First-principles data

Task: estimate the r²SCAN result for an extra antimony atom in organosilicate glass (SiCOH) in which every Si bears one methyl group (+1 charge state, Fermi level at the middle of the gap, averaged over supercells using the most stable site in each) (remark: not checked against measurements; the glass is a bond-switching model).
Answer: incorporation energy with respect to bulk Sb 3.06 eV and insertion energy relative to an isolated Sb atom 0.52 eV

Task: estimate the HSE06 on r2SCAN geometries result for an interstitial Cu impurity in hydrogenated silicon nitride dielectric (amorphous SiN:H, [H] = 20 at.%) (+2 charge state, Fermi level at the middle of the gap, averaged over supercells using the most stable site in each) (remark: not checked against measurements; the glass is a bond-switching model; the glass settled further in some cells; the guest binds to a flaw of the glass in some cells).
Answer: insertion energy relative to an isolated Cu atom 0.26 eV

Q: What does rev-vdW-DF2 on r2SCAN+rVV10 geometries give for one Kr atom in amorphous-phase HfO2 (lowest-energy site in one cell, centered 1.68 Å from the nearest atom of the pristine glass, shortest contact Kr–O 2.65 Å) (remark: not checked against measurements; a learned potential made the glass; bonds of the glass change)?
A: The solution energy (relative to the free gas, negative if bound) is 2.36 eV.

Task: estimate the r2SCAN on r2SCAN+rVV10 geometries result for one Ar atom in non-crystalline SiBCN with 8 atom % H (represented by Si28B24N54C8H10) (lowest-energy site in one cell, centered 2.98 Å from the nearest atom of the pristine glass, shortest contact Ar–H 2.99 Å) (remark: not checked against measurements; the glass is a bond-switching model).
Answer: solution energy (relative to the free gas, negative if bound) -0.05 eV

Q: What does PBE0-D3(BJ) on r2SCAN+rVV10 geometries give for one H2O molecule in amorphous-phase Ta2O5 (lowest-energy site in one cell, centered 1.84 Å from the nearest atom of the pristine glass, shortest contact H–O 1.55 Å) (remark: not checked against measurements; a learned potential made the glass; bonds of the glass change; for the intact gas, which may also react with the glass)?
A: The solution energy (relative to the free gas, negative if bound) is -0.90 eV.

Q: What does PBEsol on r2SCAN geometries give for an extra K atom in amorphous TiO2 (charge +1, Fermi level at mid-gap, mean over cells' lowest sites) (remark: not checked against measurements; a learned potential made the glass)?
A: The incorporation energy with respect to bulk K is -3.13 eV and the insertion energy relative to an isolated K atom is -4.06 eV.

Q: What does rev-vdW-DF2 on r2SCAN+rVV10 geometries give for one NH3 molecule in densified amorphous SiO2 (at one cell's lowest site, centred 2.89 Å from the nearest atom of the undisturbed glass, closest contact H to O 2.24 Å) (remark: not checked against measurements; the glass is a bond-switching model)?
A: The solution energy (relative to the free gas, negative if bound) is -0.50 eV.

Task: estimate the r²SCAN result for the V_Ti–B complex in TiSi2 (Fddd) (B coordinated by 4 Si and 2 Ti, vacancy formation energy included, B referenced to α-rhombohedral boron and removed Ti to elemental Ti) (remark: not checked against measurements).
Answer: solution energy E_sol excluding zero-point energy 4.46 eV

Q: What does r2SCAN on r2SCAN+rVV10 geometries give for one N2 molecule in Si32C16O48H32 supercell representing OSG (SiCOH) with one CH2 bridge per three oxygen bridges (lowest-energy site in one cell, centered 3.25 Å from the nearest atom of the pristine glass, shortest contact N–H 2.98 Å) (remark: not checked against measurements; the glass is a bond-switching model)?
A: The solution energy (relative to the free gas, negative if bound) is -0.08 eV.

Task: estimate the r2SCAN on r2SCAN+rVV10 geometries result for one He atom in non-crystalline SiOCN with 11 atom % H (represented by Si40O40N18C10H14) (lowest-energy site in one cell, centered 2.85 Å from the nearest atom of the pristine glass, shortest contact He–H 2.84 Å) (remark: not checked against measurements; the glass is a bond-switching model).
Answer: solution energy (relative to the free gas, negative if bound) -0.01 eV

Task: estimate the HSE06 on r2SCAN geometries result for an Mo atom inserted into amorphous Si4O5N2 (+1 charge state, Fermi level at the middle of the gap, averaged over supercells using the most stable site in each) (remark: not checked against measurements; a learned potential made the glass).
Answer: insertion energy relative to an isolated Mo atom -1.93 eV

Q: What does optB86b-vdW on r2SCAN geometries give for substitutional Al on the W site (Al_W) in WN (Pm-3m) (remark: not checked against measurements)?
A: The Al impurity formation energy, referenced to bulk Al and bulk W is 0.65 eV.

Task: estimate the RPBE on r2SCAN geometries result for Co on Ni's site in NiAl (Pm-3m) (rich limits set by the pure elements or spontaneous vacancies, ignoring other compounds) (remark: not checked against measurements).
Answer: heat of solution of bulk cobalt at the Ni-rich limit 0.25 eV and heat of solution of bulk cobalt at the Al-rich limit -0.79 eV

Task: estimate the RPBE on rescaled r2SCAN geometries result for I trapped at a vacancy of N in TiN (Fm-3m) (I next to 6 Ti and 12 N, including the vacancy's formation, I taken from I2 gas, removed N referred to the pure element) (remark: not checked against measurements; the small cell strains the trapped impurity, raising its energy).
Answer: solution energy E_sol excluding zero-point energy 10.42 eV and ΔE_sol (with r2SCAN ZPE correction) 10.46 eV

Q: What does r²SCAN give for substitutional Ru on the Al site (Ru_Al) in CuAl2 (I4/mcm) (remark: not checked against measurements)?
A: The Ru impurity formation energy, referenced to bulk Ru and bulk Al is -0.03 eV.

Q: What does PBE0-D3(BJ) on r2SCAN+rVV10 geometries give for one H2O molecule in amorphous-phase ZrO2 (lowest-energy site in one cell, centered 2.12 Å from the nearest atom of the pristine glass, shortest contact H–O 1.31 Å) (remark: not checked against measurements; a learned potential made the glass; bonds of the glass change; for the intact gas, which may also react with the glass)?
A: The solution energy (relative to the free gas, negative if bound) is -0.96 eV.